Computed values

MgZn3Cd2O6 (Cm, monoclinic)
functional: DFT-PBE
average electron effective mass: 0.13 m_e

SrPbSi2O6 (P4/mmm, tetragonal)
functional: DFT-PBEsol
average electron effective mass: 0.31 m_e

Ba2YScSe5 (Cmc21, orthorhombic)
functional: DFT-r2SCAN
average electron effective mass: 0.50 m_e

AlGaCl6 (C2, monoclinic)
functional: PBE+D4
remark: doubtful
average electron effective mass: 0.96 m_e

InGaAl3P2As3 (Cm, monoclinic)
functional: DFT-PBE
average electron effective mass: 0.10 m_e

tungsten(IV) sulfide (P63/mmc, hexagonal)
functional: PBE+D3(BJ)
average electron effective mass: 0.50 m_e

Ga2LuAlO6 (R3, rhombohedral)
functional: DFT-PBE
average electron effective mass: 0.30 m_e

AlIn2P2As (Cm, monoclinic)
functional: DFT-PBE
average electron effective mass: 0.07 m_e

Bi3SbTe6 (Cm)
functional: PBEsol+D3
average electron effective mass: 0.10 m_e

LaYTaNbO8 (C2, monoclinic)
functional: DFT-PBEsol
average electron effective mass: 2.41 m_e

CrSiTe3 (R-3), sheet, 2 layers
functional: rev-vdW-DF2
average electron effective mass: 0.66 m_e

Cu2InGaO4 (P-3m1)
functional: DFT-PBEsol
average electron effective mass: 0.46 m_e